[r2SCAN+rVV10] trigonal nickel selenide (NiSe) in P3̄m1, two-dimensional crystal, 2 layers thick: cleavage energy = 0.4 J/m²
[DFT (LDA)] rhombohedral strontium iodide (SrI₂) in R3̄m, two-dimensional crystal, 2 layers thick: cleavage energy = 0.1 J/m²
[r2SCAN+rVV10] Cu2CrSe4 in I-42m, sheet, 2 layers: cleavage energy = 0.4 J/m²
[r2SCAN+rVV10] monoclinic Hf₂TiS₅Se in Cm, two-dimensional crystal, 3 layers thick: cleavage energy = 0.3 J/m²
[HSE06+D3] monoclinic GeAsSe in C2/m, two-dimensional crystal, layer number N = 1: cleavage energy = 0.2 J/m²
[r2SCAN+rVV10] trigonal ZrTi₂Te₆ in P3̄1m, two-dimensional crystal, 2 layers thick: cleavage energy = 0.4 J/m²
[r2SCAN+rVV10] monoclinic tin(II) monofluorophosphate (SnPO₃F) in P2₁/c, two-dimensional crystal, layer number N = 1: cleavage energy = 0.3 J/m²
[HSE06+D3] HfSn2PtSe8 in Cm, sheet, 2 layers: cleavage energy = 0.2 J/m²
[rev-vdW-DF2] monoclinic Sn₂PtS₆ in C2/m, two-dimensional crystal, 2 layers thick: cleavage energy = 0.3 J/m²
[r2SCAN+rVV10] orthorhombic AuInTe₂ in Pccm, two-dimensional crystal, 2 layers thick: cleavage energy = 0.3 J/m²
[rVV10] monoclinic BiSb₅Se₆Te₃ in Cm, two-dimensional crystal, 2 layers thick: cleavage energy = 0.4 J/m²
[r2SCAN+D3(BJ)] trigonal RhTeBr in P3m1, two-dimensional crystal, 4 layers thick: cleavage energy = 0.4 J/m²